Computed values

## polar orthorhombic (Pca21) ZrO2 with Ce on 3.12% of the cation sites, stress-free, one quasi-random Zr31CeO64 cell, uniform polarization reversal with the polar and spacer layers swapping roles
HSE06 on r2SCAN+rVV10 geometries results
calculated band gap (at the transition state): 4.18 eV

## layered hexagonal (held flat) Ga0.75Sc0.25N with B on 2.08% of the cation sites, stress-free, one quasi-random Ga35Sc12BN48 cell
HSE06 on r2SCAN+rVV10 geometries results
remark: this method missed its lab check
calculated band gap (counting any defect levels): 2.85 eV

## antipolar orthorhombic (Pbca) ZrO2 with Ca on 3.12% of the cation sites and compensating vacancies on 1.56% of the O sites, clamped to the polar phase's (001) plane at +2% biaxial strain, in its own lowest orientation, one quasi-random Zr31CaO63 cell
r²SCAN results
remark: not checked against measurements
calculated band gap (counting any defect levels): 4.21 eV

## Gd,Sc-codoped polar orthorhombic (Pca2_1) ZrO2 with Gd on 3.12% and Sc on 3.12% of the cation sites and compensating vacancies on 1.56% of the O sites, zero stress, single Zr30GdScO63 SQS, homogeneous polarization switching via Pbcm, O ions crossing the cation planes
HSE06 on r2SCAN+rVV10 geometries results
remark: 4f levels left out
calculated band gap (at the transition state): 4.77 eV